DFT results

The reaction AsH3(g) → AsH2* + H* (dissociative adsorption; AsH2 goes to the Si atom and H to the Ge atom) at the two atoms of one dimer (bare Si and bare Ge) on otherwise hydrogen-terminated Si(001) 2x1 surface (surface supercell of 2.36 nm²) was studied in r2SCAN+rVV10, where its R(As-Si) in the transition-state geometry, new bond equals 2.40 Å, its R(H-Ge) in the transition-state geometry, new bond equals 2.16 Å, its R(As-H) in the transition-state geometry, bond broken equals 1.64 Å and its lower limit of the transition-state imaginary frequency equals 796 cm^-1.